cubic CoGa(110)/rhombohedral KPrS₂(10-14) stack
functional: r²SCAN+rVV10
remark: this method failed a lab check: work of separation
work of interfacial separation: 0.90 J/m2

cubic CoAl(100)/bcc Mo(100) stack
functional: r²SCAN+rVV10
work of interfacial separation: 5.49 J/m2
shortest film–substrate distance: 2.32 Å
V_CPD: 0.27 eV

Cmc21 SrBi2Ta2O9(100) on I-42d ZnGeP2(100)
functional: r²SCAN+rVV10
work of interfacial separation: 1.53 J/m2
shortest film–substrate distance: 1.81 Å
interfacial dipole energy: 0.67 eV

hexagonal MoS₂(0001)/monoclinic XeF₄(10-2) stack
functional: r²SCAN+rVV10
work of interfacial separation: 0.16 J/m2
shortest film–substrate distance: 3.00 Å
interfacial dipole energy: -0.15 eV